Formula  System  Theory  Remark  Result
monoclinic ZrO2  silicon-on-zirconium substitution neighboring a nitrogen-on-oxygen substitution, charge +2, spin 1/2, on the O site with 3 Zr at a mean 2.09 Å, about C1 symmetry, nucleus: Si with 4 O at 1.71 to 1.79 Å and 1 N at 1.84 Å, part of the defect, 1.84 Å from the atom with the most spin  HSE06  -  spin density integrated over the atom's Voronoi cell -0.002 electrons; site-projected net spin of s character (PAW sphere) -0.003 electrons; local p-channel spin population (PAW-sphere projection) -0.005 electrons; d-orbital spin population in the atom's PAW sphere 0.001 electrons
monoclinic HfO2(010) between TiN(001) electrodes  O atom (bonded to 2 Hf at 2.01 to 2.04 Å and 1 Ti at 2.14 Å; 3.0 Å from the defect's centre; 2.1 Å into the monoclinic HfO2(010) from the electrode's outer plane) at Al on Hf's site (3.3 Å into the monoclinic HfO2(010) from the electrode's outer plane) in a stack  PBEsol ΔSCF on r2SCAN geometries  atoms' shifts narrowly missed their lab check; one small model of the interface; the stack has a lower, rebuilt form; the shift's zero is unsure by a few tenths of an eV  O 1s BE shift (zero at the mean line of defect-free monoclinic HfO2(010), 3–5.5 Å from the metal) -0.48 eV; O 1s ΔBE, initial-state part (ref. mean line 3–5.5 Å from the metal in defect-free m-HfO2(010)) -0.18 eV; final-state term of ΔEB(O 1s) relative to the mean EB at 3–5.5 Å from the metal in defect-free monoclinic HfO2(010) -0.30 eV